| compound | space group | case | theory | remark | ballistic conductance relative to the clean film along the same crystal direction |
|---|---|---|---|---|---|
| nickel disilicide | Fm-3m, no. 225 | self-supporting film (orientation (111), thickness 0.62 nm), 6 atomic layers thick, terminated on each side by Si 0.78 Å above the next Ni plane before relaxation, ordered top-side N adsorption at 8×10¹⁴ atoms/cm², [10-1] transport at 300 K | RPBE on rescaled r²SCAN geometries | not checked against measurements; for the clean film: a slightly lower magnetic state may exist | 0.618 |
| moly disilicide | I4/mmm, no. 139 | self-supporting film (orientation (001), thickness 0.78 nm), 6 atomic layers thick, terminated on each side by Si 1.29 Å above the next Mo plane before relaxation, ordered top-side N adsorption at 9.7×10¹⁴ atoms/cm², [010] transport at 300 K | RPBE on rescaled r²SCAN geometries | not checked against measurements; for the clean film: very sensitive to the Fermi level | 1.50 |
| NiAl | Pm-3m | free-standing 0.72 nm thick (100) film, 5 atomic layers, both faces Al-terminated, with 6.1 N atoms/nm² adsorbed in an ordered layer on the top face, 300 K, current along [010] | RPBE on rescaled r²SCAN geometries | not checked against measurements; for the clean film: a slightly lower magnetic state may exist | 0.677 |
| Rh | Fm-3m | free-standing 1.76 nm thick (111) film, 8 atomic layers, with 8 N atoms/nm² adsorbed in an ordered layer on the top face, 300 K, current along [1-21] | r2SCAN | not checked against measurements; magnetic here, unlike the bulk, perhaps spuriously; functionals differ widely on its moments; the adsorbed layer is unstable against desorbing as molecules; for the clean film: the relaxation wasn't fully converged; for the clean film: its moments are unsure | 0.886 |